DFT results

| crystal | space group | case | method | remark | result |
|---|---|---|---|---|---|
| Mo (molybdenum) | Im3̄m, #229 | relaxed [100] tensile loading at a fixed hydrostatic pressure of 8 GPa, with the pressurized crystal as the stress and strain reference | DFT-r2SCAN | - | lowest phonon frequency (over a small supercell's wavevectors without the translations, negative if imaginary, at 12.5% tensile strain) 2.00 THz |
| Ir (iridium) | Fm3̄m, #225 | uniaxial deformation normal to the (111) planes, Poisson effect suppressed | DFT-r2SCAN | - | lowest phonon frequency (over a small supercell's wavevectors without the translations, negative if imaginary, at 6% tensile strain) 1.77 THz |
| CoSi2 | Fm-3m | fluorite-type structure, under a constant hydrostatic pressure of 4 GPa, in shear on (001) along [110], other stresses relaxed, stress and strain counted from the hydrostatic state | DFT-r2SCAN | the structure may change to another form before the highest stress; past the first instability in r2SCAN | lowest phonon frequency (over a small supercell's wavevectors without the translations, negative if imaginary, at 14.9% shear strain) -2.06 THz; lowest phonon frequency (over a small supercell's wavevectors without the translations, negative if imaginary, at 17.5% shear strain) -2.42 THz; lowest phonon frequency (over a small supercell's wavevectors without the translations, negative if imaginary, at 35% shear strain) -4.78 THz |
| TaN (tantalum(III) nitride) | P6̄m2, #187 | WC-type phase, under pure shear stress on (101̄0) along [0001] | DFT-r2SCAN | - | lowest phonon frequency (over a small supercell's wavevectors without the translations, negative if imaginary, at 14% shear strain) 3.17 THz |